First-principles data

Crystal, Symmetry, Case, Theory, Remark, Result
"acetic acid adsorbed on GaN(10-10), with one OH on each top Ga and one H on each top N", -, "non-dissociative adsorption, θ = 1.01 nm⁻²", ωB97M-V//r2SCAN+rVV10, not checked against measurements, "E_slab+ads − E_slab − E_ads,free -0.94 eV"
O interstitial in 2:3:1 (In:Ga:Zn) amorphous In-Ga-Zn oxide, -, "at a site where it relaxes in charge state 0 to a peroxide ion, with O–In bonds of 2.11 and 2.17 Å on one O and 2.12 and 2.12 Å on the other", DD-PBE0, "a learned potential made the glass; not checked against measurements, and a related check on crystals missed; a single hole may be bound too weakly; one site in one model; includes a lasting rearrangement of the glass; a lower form of another sort isn't counted", (-/2-) charge transition level below the CBM 2.04 eV; (-/2-) charge transition level above the VBM 1.48 eV
atomic O adlayer on the Al/Cu-terminated θ-CuAl2(101) surface, -, slab cell with a surface area of 1.41 nm², RPBE//rev-vdW-DF2, "not checked against measurements; the surface itself rearranges; may be far too high, as forms that rebuild the surface were set aside; the thin slab's top layer has slid", "integral formation energy per adsorbate at 13.5 nm⁻², referred to gaseous O2 -3.75 eV"
rutile GeO2 with 5.6 substitutions per nm² (2 Cl for one O) on its originally clean (110) facet, -, 1.07 nm² slab cell, r2SCAN+rVV10, "a rebuilt layer, which a real surface needn't reach; sensitive to the slab's thickness", "initial-state mean Bader charge of the surface germanium atoms that go on to bond 1 added Cl 2.56 e; mean Bader charge of surface Ge bonded to 1 added Cl, after modification 2.37 e; d_bb(Ge–O), mean over intact back bonds, before modification, surface Ge bonded to 1 added Cl 1.977 angstrom; ⟨d(Ge–O)⟩ of the intact back bonds after modification for surface Ge bonded to 1 of the added Cl atoms 1.757 angstrom"
gas-phase dissociative electron attachment e⁻ + ScCp2(SH) → ScCp(SH)⁻ + Cp, -, -, r2SCAN-D4//ωB97X-D3(BJ), not checked against measurements; a ground state's spin is unsure, thermochemical onset at 0 K 3.61 eV
gas-phase dissociative ionization e⁻ + RuH(hfac)(CO)2 → RuH(CO)2 + hfac⁺ (rearranged) + 2 e⁻, -, hfac: hexafluoroacetylacetonato, B2GP-PLYP-D3(BJ)//ωB97X-D3(BJ), not checked against measurements, thermochemical onset at 0 K 15.12 eV
RuCl2(CO)3···N2H4 precursor complex on the gas-phase protolysis pathway to Ru(NH2NH)Cl(CO)3 + HCl, -, in the singlet electronic state, r2SCAN-D4//ωB97X-D3(BJ), not checked against measurements, enthalpy change from the free reactants at 298 K -171.4 kJ mol⁻¹
vitreous La2Si2O7, -, "reaction Si-O + CH3OH → Si-OCH3 + H-O of one molecule with one Si-O bond, at a typical Si–O–Si linkage of 118°, breaking bond 1.66 Å, target Si bonded to 4 O, leaving O to 2 Si", r2SCAN+rVV10, not checked against measurements; a learned potential made the glass; other bonds change too; the search is unsure in glasses with a metal, reactant complex energy with respect to the isolated molecule and the empty glass 1.25 eV
cubic RhAl, "Pm-3m, #221", "vacancy-assisted Cr migration, on the Rh sublattice, in a pair with one Rh vacancy", optB86b-vdW on r2SCAN geometries, not checked against measurements, "E_b(solute–vacancy), with E_b > 0 for attraction 0.08 eV"
oxygen interstitial near the interface between monoclinic HfO2(001) and amorphous SiO2, -, "6.3 Å into the monoclinic HfO2 from interface 1, bonded to 3 Hf + 1 O at charge +2, bonded to 3 Hf at charge -2, Fermi level at the VBM of monoclinic HfO2, against O2 molecules", HISS, one site in one model; the defect moves or rebonds away from this site; its depth differs with its charge; not checked against measurements, formation energy of the -2 charge state 7.51 eV
hydroxylated (0001) surface of α-Al2O3 with a bridging OH coverage of 15.3 per nm², -, "ordered monolayer of the aminosilane C10H16F9NSi (O-H* + R-SiMe2(NMe2) → O-SiMe2R* + HNMe2, R = 1H,1H,2H,2H-perfluorohexyl), 3.41 molecules/nm², 2 per cell", rev-vdW-DF2, this kind of calculation missed its lab check; such changes were mostly too negative, "vacuum level shift ΔE_vac on coating, excluding band bending 2.35 eV"
cubic BAs, "F-43m, #216", "Ca solute atom at an B lattice site, coherent TB on (111),, polar rotation twin boundary, defect charge -1, with respect to the same defect in the bulk on the lower-energy side", PBEsol on rescaled r2SCAN geometries (VASP), not checked against measurements; a lower structure may be missing; uncertain by about 0.005 eV from the potential step across the fault, relative energy of the site in a hexagonally stacked layer 1.1 Å from the fault centre towards the anion-terminated face -0.108 eV; site energy at 1.7 Å from the fault center toward the cation face (cubic stacking) -0.514 eV